Calculated properties

MgZnO2 [Cmmm], at 3 GPa
functional: r2SCAN meta-GGA
longest Zn–X distance (X = first-shell neighbor): 1.999 angstrom
relative volume change: -2.260 %

BiSbSe3 [Pmn21, No. 31]
functional: rVV10
E_form: -0.3 eV/atom

TaMo7 [P4/mmm, No. 123]
functional: EAM (force field)
remark: without LO-TO splitting
highest phonon wavenumber at q = 0 (without LO–TO splitting): 278 cm^-1

BAlAs2 [Pmm2, No. 25]
functional: r2SCAN+D3(BJ)
theoretical band gap E_g: 0.5 eV